Calculated properties

PBE+D3 predicts that Te3Se5 (space group Pm-3m) has an atomic volume of 26 A^3/atom.